Task: estimate the one-shot HSE06 on r²SCAN+rVV10 orbitals and geometries result for a free-standing rock-salt (Fm-3m) MgO(110) slab with 10 cation layers (double-sided adsorption, 2 HF per side per (2×2) cell of 50 Å²) (remark: not checked against measurements).
Answer: surface energy γ (mean of both faces, relative to the crystal and free HF at 0 K) 0.40 J m-2, energy relative to the bulk rock salt (Fm-3m) phase and free HF at 0 K 61.1 meV per cation and E_ads per HF on the clean slab (negative if exothermic) -3.118 eV

Q: What does one-shot HSE06 on r²SCAN+rVV10 orbitals and geometries give for a free-standing (111) film of 4 cation layers cut from polar orthorhombic (Pca21) Hf0.5Zr0.5O2 (polar axis c, Hf and Zr in alternate planes, with 1 × (F⁻ added on the positive face and O replaced by F on the negative face) per 45 Å² cell) (remark: not checked against measurements)?
A: The surface energy γ (mean of both faces, relative to the crystal and free HF and H2O at 0 K) is 0.76 J m-2, the energy above the monoclinic bulk (space group P21/c), with HF and H₂O referenced to the free molecules at 0 K is 335.8 meV per cation, the parent bulk phase energy with the monoclinic (P21/c) bulk set to zero is 66.1 meV per cation, the per-pair energy of placing charges on the bare film's surfaces by reaction with HF and elimination of H₂O (negative means energetically favourable) is -2.875 eV and the Δ(E_vac − E_VBM) relative to the bare film (bulk VBM, mean of the two faces) is 0.14 eV.

Task: estimate the optB88-vdW//rev-vdW-DF2 result for a (112̄1)-oriented surface of TaSi₂ in P6₄22 (outer planes as cut: Si/TaSi/TaSi2/TaSi at depths of 0.0/0.1/0.4/0.8 Å) (remark: not checked against measurements).
Answer: surface energy γ 2.00 J m-2

Task: estimate the r²SCAN+rVV10//rev-vdW-DF2 result for a (201)-oriented surface of AlPd in P2₁3 (outer planes as cut: Pd/Pd/Pd/Al at depths of 0.0/0.4/0.6/0.8 Å) (remark: not checked against measurements).
Answer: surface energy γ (at mid-range chemical potentials) 2.24 J m-2

Q: What does one-shot HSE06 on r²SCAN+rVV10 orbitals and geometries give for an unsupported (010) nanosheet comprising 6 cationic layers of orthorhombic Pca21-ZrO₂ (polar axis along [001], (1×2) surface cell, no adsorbates) (remark: not checked against measurements)?
A: The surface energy γ (mean of both faces) is 1.69 J m-2, the ΔE vs. bulk monoclinic (P21/c) is 534.9 meV per cation and the parent bulk phase energy with the monoclinic (P21/c) bulk set to zero is 62.4 meV per cation.

Task: estimate the LDA on r²SCAN+rVV10 geometries result for a free-standing (101) film of 5 cation layers cut from tetragonal (P42/nmc) HfO2 (indexed on a 3.6 × 3.6 × 5.2 Å cell, with 3 H2O taken up on each face per 45 Å² cell) (remark: the same calculation in r2SCAN+rVV10 missed its lab check; it may have no barrier to the lower form; only metastable).
Answer: surface energy γ (mean of both faces, relative to the crystal and free H2O at 0 K) -0.22 J m-2 and E_ads per H₂O on the clean slab (negative if exothermic) -1.578 eV

Task: estimate the one-shot HSE06 on r²SCAN+rVV10 orbitals and geometries result for a free-standing wurtzite (P6_3mc) AlN(112̄0) slab with 10 cation layers (bare slab, in-plane cell relaxed, areas from the unrelaxed cell) (remark: not checked against measurements).
Answer: surface energy γ (mean of both faces) 2.45 J m-2 and total energy with respect to the bulk wurtzite structure (space group P63mc) 408.1 meV per cation

Task: estimate the one-shot HSE06 on r²SCAN+rVV10 orbitals and geometries result for a substrate-free alpha-Ga₂O₃ film (R3̄c corundum) with (101̄0) orientation and 7 layers of cations (clean slab, indexed to a 5.0 × 5.0 × 13.4 Å bulk cell) (remark: not checked against measurements).
Answer: surface energy γ (mean of both faces) 1.54 J m-2, energy relative to the bulk β (C2/m) phase 532.3 meV per cation and energy of the crystal that it was cut from relative to the bulk β (C2/m) phase 72.4 meV per cation

Q: What does r²SCAN+rVV10 on rescaled PBEsol geometries give for a (112)-oriented surface of TiN in Fm3̄m (unreconstructed vicinal with (111) terraces ending in N, minimum-energy edge termination in PBEsol with chemical potentials halfway between their limits, least coordinated site 3-coordinate N, 0.33 N missing per repeat compared with bulk and terraces) (remark: not checked against measurements)?
A: The surface energy γ (chemical potentials midway between the pure elements' limits) is 2.91 J m-2.

Q: What does r²SCAN on r²SCAN+rVV10 geometries give for the 6-cation-layer rutile (P42/mnm) SnO₂(101) slab in vacuum (bare slab, in-plane cell relaxed, areas from the unrelaxed cell) (remark: not checked against measurements)?
A: The surface energy γ (mean of both faces) is 1.70 J m-2, the energy relative to bulk rutile (P42/mnm) is 482.0 meV per cation and the magnitude of the vacuum-level offset between the two faces is 0.00 eV.

Q: What does r²SCAN+rVV10//rev-vdW-DF2 give for the (111) surface of RuSi in Pm-3m (outer planes as cut: Si/Ru/Si/Ru at depths of 0.0/0.8/1.7/2.5 Å) (remark: not checked against measurements)?
A: The surface energy γ (at mid-range chemical potentials) is 2.34 J m-2.

Q: What does rev-vdW-DF2 give for a (100)-oriented surface of CoSi₂ in Fm3̄m (outer planes as cut: Co/Si2/Co/Si2 at depths of 0.0/1.3/2.7/4.0 Å) (remark: not checked against measurements)?
A: The surface energy γ (at mid-range chemical potentials) is 2.99 J m-2, the surface energy γ (Si-poor limit) is 2.90 J m-2 and the surface energy γ (Si-rich limit) is 3.08 J m-2.

Task: estimate the RPBE//rev-vdW-DF2 result for a (110)-oriented surface of IrSi in Pnma (outer planes as cut: Si/Ir2/Si/Si at depths of 0.0/0.5/1.0/1.4 Å, axes: 5.6 × 3.3 × 6.3 Å) (remark: not checked against measurements).
Answer: surface energy γ 1.86 J m-2

Task: estimate the LDA on rescaled PBEsol geometries result for a (221)-oriented surface of Ir in Fm3̄m (unreconstructed (111) vicinal) (remark: not checked against measurements).
Answer: surface energy γ 3.20 J m-2

Task: estimate the PBEsol on r²SCAN+rVV10 geometries result for free-standing Al₂O₃(100) (θ parent phase, C2/m, thickness of 6 cation layers) (lattice allowed to relax in the film plane, areas evaluated as cut, nothing adsorbed, axes of the 11.8 × 2.9 × 5.6 Å cell) (remark: not checked against measurements).
Answer: surface energy γ (mean of both faces) 0.73 J m-2, energy relative to the bulk α (corundum, R-3c) phase 218.7 meV per cation, energy of the crystal that it was cut from relative to the bulk α (corundum, R-3c) phase 94.7 meV per cation and magnitude of the vacuum-level offset between the two faces 0.00 eV

Q: What does r²SCAN+rVV10 give for the 6-cation-layer rutile (P42/mnm) TiO₂(100) slab in vacuum (double-sided adsorption, 3 HCl per side per (2×2) cell of 54 Å²) (remark: not checked against measurements)?
A: The surface energy γ (mean of both faces, relative to the crystal and free HCl at 0 K) is 0.26 J m-2 and the E_ads per HCl on the clean slab (negative if exothermic) is -1.013 eV.

Task: estimate the one-shot HSE06 on r²SCAN+rVV10 orbitals and geometries result for a free-standing (110) film of 8 cation layers cut from zinc blende (F-43m) ZnO (clean slab, indexed to a 4.5 × 4.5 × 4.5 Å bulk cell) (remark: not checked against measurements).
Answer: surface energy γ (mean of both faces) 1.03 J m-2, total energy with respect to the bulk wurtzite structure (space group P63mc) 256.9 meV per cation and energy of the crystal that it was cut from relative to the bulk wurtzite (P63mc) phase 22.6 meV per cation

Task: estimate the optB88-vdW//rev-vdW-DF2 result for a (010)-oriented surface of ZrSi₂ in Cmcm (outer planes as cut: Si/Zr/Si2/Zr at depths of 0.0/0.8/2.9/5.0 Å, axes: 3.7 × 14.8 × 3.7 Å) (remark: not checked against measurements).
Answer: surface energy γ 1.78 J m-2

Q: What does rev-vdW-DF2 give for the (211) surface of CuAl2 in I4/mcm (outer planes as cut: Cu/Cu/Al/Al at depths of 0.0/1.2/1.4/1.7 Å, axes: 6.0 × 6.0 × 4.9 Å) (remark: not checked against measurements)?
A: The surface energy γ (at mid-range chemical potentials) is 1.66 J m-2, the surface energy γ (Al-poor limit) is 1.64 J m-2 and the surface energy γ (Al-rich limit) is 1.69 J m-2.

Task: estimate the LDA on rescaled PBEsol geometries result for the (4 3 1̄) surface plane of MoSi₂ (C11b structure, unreconstructed, vicinal to (110), third lowest-energy edge termination in PBEsol at midway chemical potentials, whose least coordinated atom is Mo with 5 neighbours, with 1 fewer Si atom per period than the crystal and its terraces would have) (remark: not checked against measurements).
Answer: surface energy γ (chemical potentials midway between the pure elements' limits) 2.91 J m-2